[DFT-PBE] orthorhombic Al1 B1 N2 [Pmc21, orthorhombic], (010) facet, 20.1 Å film: electron affinity = 3.1 eV
[rSCAN] trigonal Ge1 Si2 [P3m1, trigonal], (11-20) facet, 3.9 Å film, hydrogen-capped: electron affinity = 2.9 eV
[DFT-PBEsol] rhombohedral Ge1 Si2 Sn1 [R3m, rhombohedral], (11-20) facet, 8.2 Å film, hydrogen-capped: electron affinity = 3.4 eV
[DFT (LDA)] orthorhombic Cd2 S1 Se1 [Pmn21, orthorhombic], (100) facet, 4.2 Å film: electron affinity = 4.0 eV
[MS2] KLiZnS2 [I-4m2], (100) surface, 5.9 Å film: electron affinity = 2.9 eV
[DFT-PBEsol] monoclinic Na1 Sb1 [P21/c, monoclinic], (001) facet, 11.0 Å film: electron affinity = 2.7 eV
[PBE+D3(BJ)] ilmenite sodium antimonate, (10-11) facet, 18.0 Å film: electron affinity = 4.7 eV
[HSE06@PBE] tetragonal Cl1 I1 Na1 Rb1 [P4mm, tetragonal], (110) facet, 12.9 Å film: electron affinity = 1.6 eV
[DFT (LDA)] BN [P-6m2], sheet, 1 layer: electron affinity = 1.6 eV; vs measured: BN (cubic, F-43m): electron affinity -0.3 eV
[DFT-HSE06] trigonal Hf3 S5 Se1 [P31m, trigonal], two-dimensional crystal, 2 layers: electron affinity = 4.9 eV
[DFT-HSE06] wurtzite mercury telluride [P63mc, hexagonal], (10-10) facet, 4.0 Å film: electron affinity = 3.8 eV; vs measured: HgTe (F-43m): electron affinity 5.5 eV
[DFT-PBE] monoclinic Al4 As1 P3 [Cm, monoclinic], (010) facet, 9.8 Å film: electron affinity = 4.6 eV
[DFT-PBEsol] Ag2LiCl2Br [P3m1], (11-20) surface, 3.8 Å film: electron affinity = 3.7 eV
[PBEsol+D3(BJ)-ATM] rhombohedral Al4 As4 Ga1 P1 [R3m, rhombohedral], (11-20) facet, 4.0 Å film: electron affinity = 3.8 eV
[DFT-PBEsol] trigonal Ge1 Si1 Sn2 [P3m1, trigonal], (11-20) facet, 6.4 Å film, hydrogen-capped: electron affinity = 3.3 eV
[DFT (LDA)] 4H-silicon carbide [P63mc, hexagonal], (10-10) facet, 10.7 Å film, hydrogen-capped: electron affinity = 2.6 eV